DFT results

According to r²SCAN, Y2HfO5 (Cmcm) has an effective mass of electrons of 0.53 mₑ.